According to r2SCAN, a (1 0 0)-oriented orthorhombic ordered Si0.5Ge0.5 surface [Pmma] (9.9 Å layer with hydrogen surface passivation) has an IP of 4.70 eV.
According to LDA, a (0 1 0)-oriented orthorhombic Si2P2O surface [Cmc2_1] (9.5 Å thick film) has an IP of 5.22 eV.
According to LDA, an atomically thin sheet of HfZrSn2Se8 has a calculated band gap of 0.00 eV.
At the optB88-vdW level, a neutral Rb vacancy in rock-salt RbBr [Fm-3m] (32-atom cell) (remark: doubtful) shows a total spin magnetic moment of the cell of 0.917 μ_B.
At the PBE level, V_Bi⁰ (10-fold site) in rhombohedral LuLaPt2Bi2 [R3m] (calculated in a cell of 24 atoms) shows a mean outward relaxation of the nearest neighbours around the defect of 0.008 Å and a largest displacement of a host atom of 0.176 Å.
At the PBE level, In2GaSb3 [I-4m2] shows a unit-cell parameter a of 4.596 Å, a lattice constant c of 19.49 Å, a mass density of 5.362 g/cm^3, an average nearest-neighbor distance ⟨dNN⟩ of 2.794 Å and a shortest interatomic contact of 2.736 Å.
At the PW91 level, Hf_Y in cubic yttrium platinum antimonide [F-43m] (on 1 of 8 sublattice sites) (remark: doubtful: it includes the strain energy of another functional's geometry) shows a substitutional energy of 1.38 eV.
According to WC, a (11-20)-oriented rhombohedral ordered AlAs0.5Sb0.5 surface [R3m] (10.4 Å thick film) (remark: doubtful: it includes the strain energy of another functional's geometry) has a surface energy σ of 0.63 J/m2.
At the vdW-DF-cx level, a (1 0 0)-oriented tetragonal HfCoNiSi2 surface [I-4m2] (7.5 Å thick film) shows a WF of 4.32 eV.
At the r2SCAN level, a (100) surface slab of LaMnAs (with a thickness of about 8 Å, orientation given in the ordered crystal's own axes) shows an average DOS within approximately ±0.2 eV of the Fermi level of 0.769 states/eV per atom, a spin polarisation in the vicinity of the Fermi level of -24.28 % and a largest local magnetic moment (spin contribution) of 2.636 μ_B.
According to LDA, a neutral H interstitial in Ge5SiN8 [Pm] (28-atom cell, from the pure elements) (remark: doubtful: it includes the strain energy of another functional's geometry) has a ΔEf of 1.59 eV.
According to LDA, V_Li⁰ in rhombohedral lithium hexafluorobismuthate [R-3] (supercell size: 32 atoms, reference: pure elements) (remark: doubtful: it includes the strain energy of another functional's geometry) has a ΔEf of 8.06 eV.
According to PBEsol, tetragonal InGaTe5 [I-4] has an aggregate compressional wave velocity VP of 2.664 km s⁻¹, a polycrystalline transverse sound velocity of 1.664 km s⁻¹ and a Debye characteristic temperature from elastic data of 172.5 K.
According to rev-vdW-DF2, a (1 0 0)-oriented orthorhombic ordered Ta0.5Nb0.5N surface [Imm2] (4.4 Å thick film) has an average DOS within approximately ±0.2 eV of the Fermi level of 0.817 states/eV per atom.
At the WC level, the (0001) surface of α-quartz SiO2 [P3221] (9.1 Å film) (remark: doubtful: it includes the strain energy of another functional's geometry) shows a surface energy σ of 2.34 J/m2. Experiment gives SiO2 (quartz, P3121) a mean surface energy of 0.78 J/m² (powder).
According to WC, V_Si⁰ in cubic SrPtSi [P2_13] (calculated in a cell of 24 atoms) has an average DOS within approximately ±0.4 eV of the Fermi level of 0.414 states/eV per atom.